Computed values

An O atom (neighbours Zn at 1.94 Å (which has 4 O), Zn at 2.04 Å (4 O), In at 2.16 Å (5 O), In at 2.17 Å (6 O); 3.98 Å from the defect) at an O vacancy (charge 0; the missing O was bonded to 1 In, 1 Ga and 1 Zn; nearest metals Zn at 1.6 Å, Ga at 1.9 Å, In at 1.9 Å, Ga at 2.6 Å and Ga at 3.0 Å) in a-InGaZnO₄ (1 eV line broadening, absolute energy scale set by the measured peak of ZnO) was studied in r2SCAN with half a core hole (remark: not checked against measurements; a learned potential made the glass), where its O K-edge XANES peak height (absolute cross section, peak 1 of 3) equals 1.02 Mb, its O K-edge XANES peak height (absolute cross section, 2nd of 3 peaks) equals 0.98 Mb and its O K-edge absorption cross section at the 3rd of 3 peaks equals 0.69 Mb.
An O atom (neighbours In at 2.10 Å (which has 5 O), Zn at 2.13 Å (4 O), In at 2.13 Å (6 O), In at 2.17 Å (5 O)) in amorphous phase of In-Ga-Zn-O with 4:2:3 cation stoichiometry (melt-quench model no. 3, without defects, 1 eV smearing, energy calibration from the experimental ZnO peak position) was studied in LAK with a full core hole on r2SCAN geometries (remark: not checked against measurements; a learned potential made the glass), where its O K-edge XANES peak height (absolute cross section, peak 1 of 3) equals 0.99 Mb, its O K-edge XANES peak height (absolute cross section, 2nd of 3 peaks) equals 0.75 Mb and its O K-edge absorption cross section at the 3rd of 3 peaks equals 0.46 Mb.
Within r2SCAN with a full core hole, an O atom (neighbours Zn at 1.92 Å (which has 4 O), Zn at 2.04 Å (4 O), Zn at 2.06 Å (5 O), In at 2.20 Å (5 O)) in amorphous In-Zn oxide (In:Zn = 1:3) (defect-free, quenched sample 3, 1 eV broadening, energy scale calibrated to ZnO's measured peak) (remark: not checked against measurements; a learned potential made the glass) is found to have an O K-edge XANES peak height (absolute cross section, peak 1 of 3) of 1.11 Mb, an O K-edge XANES peak height (absolute cross section, 2nd of 3 peaks) of 0.51 Mb and an O K-edge absorption cross section at the 3rd of 3 peaks of 0.49 Mb.
Within r2SCAN with half a core hole, an O atom (neighbours Ga at 1.86 Å (which has 4 O), Zn at 1.97 Å (4 O), Ga at 2.14 Å (5 O), In at 2.37 Å (6 O)) in amorphous In-Ga-Zn oxide (In:Ga:Zn = 1:2:1) (defect-free, quenched sample 3, 1 eV broadening, energy scale calibrated to ZnO's measured peak) (remark: not checked against measurements; a learned potential made the glass) is found to have an O K-edge XANES peak height (absolute cross section, peak 1 of 3) of 1.16 Mb, an O K-edge XANES peak height (absolute cross section, 2nd of 3 peaks) of 0.99 Mb and an O K-edge absorption cross section at the 3rd of 3 peaks of 0.43 Mb.